{"compound": "chlorinated α-Al2O3(0001), with 5.1 terminal Cl and 5.1 bridging OH per nm²", "system": "surface Al atom (bonded to 6 O; 3.6 Å below the surface's top heavy atom; one of 14 alike)", "method": "r2SCAN on r2SCAN+rVV10 geometries", "Bader effective charge of aluminum in the ground state [e]": 2.51, "Al Bader charge (core-hole state, incl. hole charge) [e]": 2.99, "range of initial-state Al 2p3/2 core-level shifts among like atoms (max − min) [eV]": 0.31}